Computed values

r2SCAN+rVV10 predicts that the reaction Se-Se + HCl → Se-Cl + H-Se of one molecule with one Se-Se bond in amorphous As2Se3 (at one 2.35 Å bond picked for a low transition state and for a low product, with the attacked Se bonded to 1 Se and 1 As, and the leaving Se to 1 Se and 1 As at an angle of 92° to the bond, in the product) (remark: a learned potential made the glass) has a distance between the attacked and leaving Se atoms of 5.67 Å, an internuclear distance r between the attacked selenium and the chlorine of the attacking molecule of 2.29 Å, a distance between the attacking molecule's chlorine and the transferring hydrogen of 2.83 Å and an internuclear distance r from the migrating H to the leaving-group Se of 1.48 Å.